Task: estimate the r2SCAN+U+rVV10 result for Cl4 Cr1 In2 in I4/mmm.
Answer: unscreened Drude ħω_p 1.62 eV, lowest unscreened intraband plasma energy over electric-field directions 0.20 eV, first (lowest) plasmon energy 13.50 eV, interband absorption onset energy 0.44 eV, α<sub>s</sub> (opaque sample) 84 % and luminous transmittance of a 10 nm thick film 88 %

Q: What does r2SCAN meta-GGA give for Ag1 Au1 In2 Pd2 Zr2 in P-4m2?
A: The ⟨ε<sub>2</sub>^inter⟩ (800–2500 nm) is 25.

Q: What does r2SCAN meta-GGA give for Eu1 O9 Si3 Sn1 in P-6c2?
A: The distance to the convex hull is 15 meV/atom, the cohesion energy is 6.06 eV per atom, the calculated density is 4.43 g/cm^3 and the E<sub>form</sub> (SOC) is -2.842 eV per atom.

Q: What does r2SCAN meta-GGA give for Ca1 Sr2 Zn1 in P4mm?
A: The absolute value of eQV_zz/h at the zinc nucleus is 1.05 MHz and the highest-frequency Zn NQR line is 0.316 MHz.

Q: What does r2SCAN+U give for H1 Na1 Ni1 O7 P2 in P-1?
A: The mean Na Bader volume is 8.7 Å³, the mean Ni Bader volume is 9.0 Å³, the mean H Bader volume is 1.1 Å³, the mean P Bader volume is 2.8 Å³ and the mean O Bader volume is 14.6 Å³.

Task: estimate the HSE06 hybrid DFT result for Ag1 In1 O8 S2 in C2/m.
Answer: theoretical E<sub>g</sub>^dir 4.56 eV and theoretical energy gap including spin-orbit interaction 4.26 eV

Task: estimate the r2SCAN meta-GGA result for Ge1 Hf2 Ir1 in P2<sub>1</sub>/m.
Answer: ω<sub>p</sub> 3.94 eV, root mean square (RMS) electron velocity on the Fermi surface 4.06 ×10⁵ m/s, ρλ 14.6 ×10⁻¹⁶ Ω m², plasma frequency along the direction where it is lowest 3.30 eV, maximum plasma frequency 4.83 eV and ρ<sub>0λ</sub> along the best axis 11.1 ×10⁻¹⁶ Ω m²

Task: estimate the r2SCAN meta-GGA result for Na2Pb3HfS6 in C2/m.
Answer: theoretical min. direct gap (incl. SOC) 1.53 eV